{"compound": "bixbyite (Ia-3) Y2O3 with a hydroxylated (111) face carrying bridging OH at an areal density of 3.1 nm⁻²", "system": "surface Y atom (bonded to 5 O, and to F and O of the adsorbate; 1.6 Å below the adsorbate-free surface's top heavy atom) beside the adsorbed product of the step OH* + CF3COOH → O2CCF3* + H2O, 0.52 nm⁻² coverage", "method": "r2SCAN+rVV10", "remark": "the product may have lower forms", "shortest bond length Y-O [Å]": 2.23, "longest bond length Y-O [Å]": 2.29, "bond length Y-F (to the adsorbate) [Å]": 2.63, "bond length Y-O (to the adsorbate) [Å]": 2.63}